Computed values

At the PBEsol level, tetragonal ordered Na$_2$FeZn$_{0.5}$Cd$_{0.5}$As$_2$ (space group #121) (remark: not the ground state) shows a formation enthalpy of -0.20 eV per atom.
According to rSCAN, cubic Li$_6$VBr$_8$ (space group #225) (remark: doubtful: it includes the strain energy of another functional's geometry) has a formation enthalpy of -1.75 eV per atom.
According to LDA, rhombohedral ScInGa$_2$O$_6$ (space group #146) has a formation enthalpy of -2.56 eV per atom.
According to SevenNet-l3i5 (machine-learned potential), tetragonal ordered Ba$_{0.5}$Sr$_{1.5}$AlNbO$_6$ (space group #107) has a formation enthalpy of -2.88 eV per atom.
At the LDA level, Mg3CuAg4 (space group C222) shows a formation enthalpy of -0.16 eV per atom.
According to PBE+D3, monoclinic zinc metasilicate (space group #8) (remark: doubtful: it includes the strain energy of another functional's geometry) has a formation enthalpy of -2.04 eV per atom. Measurements on ZnSiO3 (phase not stated) find a formation enthalpy of -294.6 kcal/mol, or -2.555 eV/atom (298 K).
At the PBE level, trigonal ScCu$_2$InO$_4$ (space group #164) shows a formation enthalpy of -1.75 eV per atom.
According to PBE, rhombohedral K$_4$ZnCSe (space group #160) has a formation enthalpy of 0.00 eV per atom.
According to PET-MAD-S 1.6 (machine-learned potential), cubic ordered Sn$_{0.375}$Si$_{0.625}$ (space group #215) has a formation enthalpy of 0.15 eV per atom.
According to PBE, trigonal SbPbAsO$_6$ (space group #149) has a formation enthalpy of -1.27 eV per atom.
At the PBE+D3 level, monoclinic Mg$_5$Zn$_2$O$_7$ (space group #12) (remark: doubtful: it includes the strain energy of another functional's geometry) shows a formation enthalpy of -2.26 eV per atom.
At the PBE level, orthorhombic InB$_2$N$_3$ (space group #36) (remark: doubtful: it includes the strain energy of another functional's geometry) shows a formation enthalpy of -0.45 eV per atom.